Crystal, System, Method, Remark, Result
amorphous SiO2 with one OH group per six Si atoms (Si36O75H6 model), "reaction Si-O + NH3 → Si-NH2 + H-O of one molecule with one Si-O bond, attack on the Si of an SiO4 unit at one 1.63 Å bond chosen for a low saddle point, leaving O shared by 2 Si with a bridging angle of 138°", rev-vdW-DF2 on r2SCAN+rVV10 geometries, "barely checked against measurements; the glass is a bond-switching model; probably about 0.2 eV too low, to judge by coupled cluster on molecules", energy of the transition state with respect to the separated reactants (free molecule and glass) 0.30 eV; activation energy Ea from the lowest-energy pre-reaction state at the bond 0.81 eV
"W (110), bare", "reaction C6H13S* + H2O → HexSH + OH* at a full inhibitor layer of hexanethiol (bound by HexSH → C6H13S* + ½ H2; 6.1 per nm²), 1.48 nm² surface unit cell", optB88-vdW//r2SCAN+rVV10, r2SCAN+rVV10 missed its lab check on layers' densities and losses; a higher saddle may lie on the way; an unconfirmed saddle; the reference surface relaxed to a lower form; the saddle may be that of another motion, ETS relative to the separated reactants 0.70 eV
amorphous Al2O3 with 7.2 OH/nm², "reaction O-H* + MoOF4 → O-MoOF3* + HF at a full inhibitor layer of acetic acid (bound by AcOH + OH* → C2H3O2* + H2O; 5.4 per nm²), less one molecule per cell,, 1.11 nm² surface unit cell", r2SCAN+rVV10, not checked against measurements; one patch of a glass that a learned potential made; the reference layer relaxed to a lower form; the slab has a lower form, "ETS relative to the separated reactants 0.48 eV; ΔE‡ (from the adsorbed state) 1.51 eV; TS energy on the inhibited surface relative to that on the uninhibited surface, each at its best site 1.81 eV; ΔEr for forming the adsorbed products from the non-interacting reactants -0.01 eV; E(separated products) − E(separated reactants) -0.14 eV"
a-MoO3 with 4.1 OH/nm² (Mo native oxide model), "reaction O-[C3H9Si]* + Hf(NMe2)4 → O-Hf(NMe2)3* + [C3H9Si]NMe2 (Hf(NMe2)4 = tetrakis(dimethylamido)hafnium) at a full inhibitor layer of (dimethylamino)trimethylsilane (bound by SiMe3(NMe2) + H* → SiC3H9* + C2H7N; 2.7 per nm²), 1.46 nm² surface unit cell", r2SCAN+rVV10, "not checked against measurements; a structure isn't fully relaxed; from a constrained structure, not a true saddle; one patch of a glass that a learned potential made", ETS relative to the separated reactants 1.38 eV; ΔE‡ (from the adsorbed state) 2.19 eV
bare Cu(111), "reaction HfI4 → HfI3* + I* at a full inhibitor layer of butanethiol (bound by BuSH → C4H9S* + ½ H2; 6.1 per nm²), 1.48 nm² cell", rev-vdW-DF2//r2SCAN+rVV10, "not checked against measurements; a higher saddle may lie on the way; an inhibitor lifts off the surface, over an unknown barrier; an unconfirmed saddle; includes a rearrangement of the surface; the inhibitors move aside, over an unknown barrier", "ETS relative to the separated reactants 1.67 eV; ΔE‡ (from the adsorbed state) 2.05 eV; TS energy on the inhibited surface relative to that on the uninhibited surface, each at its best site 3.65 eV"
a-Si3N4 with 4.3 NH2/nm² and 4.3 NH/nm², "reaction [C5H7O2]* + Ru(EtCp)(NC4H4) → EtCp* + [C5H7O2]Ru(NC4H4) (Ru(EtCp)(NC4H4) = (ethylcyclopentadienyl)(pyrrolyl)ruthenium) at a full inhibitor layer of acetylacetone (enol) (bound by Hacac + NH2* → C5H7O2* + NH3; 3.4 per nm²), less one molecule per cell,, 1.16 nm² surface unit cell", r2SCAN+rVV10, "not checked against measurements; from a constrained structure, not a true saddle; its edge-sharing tetrahedra may be unusually reactive; one patch of a glass that a learned potential made; the slab has a lower form", ETS relative to the separated reactants 5.50 eV; ΔE‡ (from the adsorbed state) 6.37 eV
"hydroxylated ZrO2(-111) in the monoclinic phase, with 4.5 bridging OH/nm²", "reaction [C6H5N]H* + HfCl4 → [C6H5N]HfCl3* + HCl at a full inhibitor layer of aniline (bound by aniline + OH* → C6H6N* + H2O; 2.3 per nm²), less one molecule per cell,, 1.33 nm² surface unit cell", optB88-vdW//r2SCAN+rVV10, "not checked against measurements; a higher saddle may lie on the way; from a constrained structure, not a true saddle", ETS relative to the separated reactants -1.17 eV; ΔE‡ (from the adsorbed state) 1.53 eV
amorphous InGaZnO4 with 6.9 OH/nm², "reaction O-H* + HfCl4 → O-HfCl3* + HCl at a full inhibitor layer of butanethiol (bound by BuSH + OH* → C4H9S* + H2O; 5.2 per nm²), 1.16 nm² surface unit cell", HSE06-D3(BJ)//r2SCAN+rVV10, "not checked against measurements; a higher saddle may lie on the way; from a constrained structure, not a true saddle; one patch of a glass that a learned potential made; the slab has a lower form; the true top may be higher", "ETS relative to the separated reactants 0.49 eV; ΔE‡ (from the adsorbed state) 1.07 eV; TS energy on the inhibited surface relative to that on the uninhibited surface, each at its best site 2.38 eV"